Computed values

Q: What does PBEsol give for BaSrIr2Ge6 (space group #38)?
A: The enthalpy of formation is -0.58 eV per atom.

Task: estimate the r2SCAN result for Rh2Ni2Mg3In (space group #69) ((100) biaxial strain, ε = +1.5%) (remark: without LO-TO splitting).
Answer: highest-frequency Γ mode without LO–TO splitting 329 cm⁻¹

Q: What does HSE06 give for Sb4GaNAs4 (space group #82)?
A: The theoretical electronic band gap is 0.00 eV.

Q: What does r2SCAN give for MgCd2Te3 (space group #6)?
A: The atomic volume is 34.8 Å^3/atom.

Q: What does rev-vdW-DF2 give for CaThI6 (space group #12)?
A: The electron band mass is 0.98 mₑ.

Task: estimate the LDA result for CaHfO3 (space group C2/m).
Answer: theoretical electronic band gap 3.58 eV

Task: estimate the HSE06 result for ScCo2ZnGe2 (space group P-3m1) (remark: doubtful: it includes the strain energy of another functional's geometry).
Answer: enthalpy of formation -0.21 eV per atom

Q: What does LDA give for Cu2InScSe3S (space group #1)?
A: The electron band mass is 0.24 mₑ.

Task: estimate the PBEsol result for FrInO2 (space group #122) (+1% uniaxial strain parallel to [100]).
Answer: strain energy per atom 0.385 meV per atom and uniaxial stress (tension positive) 0.624 GPa

Task: estimate the optB86b-vdW result for B2Al4P5As (space group #156).
Answer: enthalpy of formation -0.28 eV per atom

Task: estimate the HSE06 result for ordered In0.25Ga0.75Sb (space group #25).
Answer: reciprocal of the direction-averaged inverse hole effective mass 0.069 mₑ

Q: What does MS1 give for ordered CdS0.5Se0.5 (space group #160) ((0001) biaxial strain, ε = -1.5%)?
A: The strain energy per atom is 3.993 meV per atom and the average in-plane stress (tensile positive) is -1.403 GPa.